Calculated properties

orthorhombic WNbCsO₅F₂ in #31 by HSE => calculated least direct gap 3.32 eV
trigonal ZnMgSeS in #156 by HSE => calculated least direct gap 3.09 eV, calculated band gap with spin-orbit coupling 2.96 eV